First-principles data

MoOCl4 adsorbed on the α-quartz SiO2 (0001) surface (9.7 geminal silanols nm⁻²), adsorbed as the whole molecule, 0.70 per square nanometre by r²SCAN+rVV10 → shortest bond from adsorbate Mo to surface O 2.47 Å, shortest hydrogen bond (O-H···Cl, from the surface's H to the acceptor) 2.23 Å, largest change in Mo-Cl bond length on adsorption 0.061 Å, largest change in Mo-O bond length on adsorption 0.000 Å
amorphous InGaZnO4 of low density (5.53 g/cm³), Zn atom (bonded to 4 O; 2.86 Å from the defect) at interstitial H (charge -1; as H on metal; nearest metals Zn at 1.6 Å, Zn at 1.7 Å, Zn at 2.5 Å, Zn at 2.9 Å and Zn at 3.1 Å) by HSE06 on r²SCAN geometries (remark: such values missed their lab check; a learned potential made the glass; usually not the lowest form at this charge; includes a lasting rearrangement of the glass) → quadrupole coupling C_Q of ⁶⁷Zn 20.2 MHz